Simulation summary

| Crystal | Symmetry | Method | Remark | Result |
|---|---|---|---|---|
| ScCrBr6 | P-31c | r2SCAN+U+rVV10 | - | volume 28.5 Å³/atom |
| Mo2Ru5SiB2 | P4/mbm | DFT-r2SCAN | - | V_zz at the B nucleus -0.14 ×10²¹ V/m²; EFG asymmetry parameter η at the B site 0.02; absolute value of the nuclear quadrupole coupling constant of boron 0.141 MHz; highest ν_NQR(B) 0.071 MHz |
| Ta2Ni3Al | P6_3/mmc | DFT-r2SCAN | - | Im ε_inter at ħω = 0.5 eV 72; Im ε_inter at ħω = 0.75 eV 60; Im ε_inter at ħω = 1 eV 45; Im ε_inter at ħω = 1.25 eV 37; Im ε_inter at ħω = 1.5 eV 28; Im ε_inter at ħω = 2 eV 24 |
| MnVSe4 | C2/m | r2SCAN+rVV10 | - | heat of formation -0.77 eV per atom |
| YScGeO5 | C2/c | DFT-r2SCAN | - | occupation n_4p per Ge atom 1.0; mean energy of the filled germanium 4p states measured from the valence band edge -4.18 eV; occupation n_2p per O atom 5.0; mean energy of the filled oxygen 2p states measured from the valence band edge -2.26 eV |
| NaNiPdO4 | Imma | r2SCAN+U | - | heat of formation -1.05 eV per atom |
| La5PdSe8 | I-4 | r2SCAN+rVV10 shifted to the HSE06 gap | - | calculated optical absorption onset relative to E_g 0.20 eV; direct-transition absorption onset at α = 10 × 10⁴ cm⁻¹ 1.70 eV; coefficient of direct absorption for 589 nm light 3.4 per μm; ideal PCE at 0.5 μm absorber thickness (direct transitions only) 24.4 % |
| CsNaV2Br8 | R-3 | r2SCAN+U+rVV10 | - | electron eff. mass (ab plane) 11 m_0; c-axis electron effective mass 11 m_0 |
| La2Ga2Al5 | P4/mmm | DFT-r2SCAN | - | compression modulus 72 GPa |
| TaNi2Se6 | C2/m | r2SCAN+rVV10 | - | saturation magnetization 0.057 T; spin polarization at E_F 64 % |
| Sr3In3Ga | C2/m | DFT-r2SCAN | - | occupation n_4p per Ga atom 2.6; centroid of the occupied Ga 4p PDOS (E_F = 0) -2.33 eV |
| Au3GaAl2 | P2_1/m | DFT-r2SCAN | - | heat of formation -0.34 eV per atom |
| Sc6InAs2Se3 | C2/m | DFT-r2SCAN | - | Sc 3d projected DOS at the Fermi level (states/eV per Sc atom) 0.52; In 5s projected DOS at the Fermi level (states/eV per In atom) 0.004; In 5p projected DOS at the Fermi level (states/eV per In atom) 0.37; As 4s projected DOS at the Fermi level (states/eV per As atom) 0.003; As 4p projected DOS at the Fermi level (states/eV per As atom) 0.056; Se 4p projected DOS at the Fermi level (states/eV per Se atom) 0.060 |
| Gd4IrCd | F-43m | DFT-r2SCAN | metallic, and in good metals electrons carry most of the heat | bulk modulus divided by modulus of rigidity 2.14; P-wave velocity V_P 3.22 km s⁻¹; transverse elastic wave velocity v_t 1.73 km s⁻¹; v_m 1.93 km s⁻¹; Debye characteristic temperature 192 K; minimum phonon thermal conductivity 0.41 W/m-K |
| CaBe2Ge2-type YIr2Si2 | - | DFT-r2SCAN | - | Fermi-level density of states g(E_F) in the presence of SOC 0.46 per eV per atom; E_coh (SOC) 6.37 eV per atom |
| NbON | P1 | r2SCAN + spin-orbit coupling | - | valence-band spin splitting Δ_v 2 meV; conduction-band spin splitting 0.00 meV |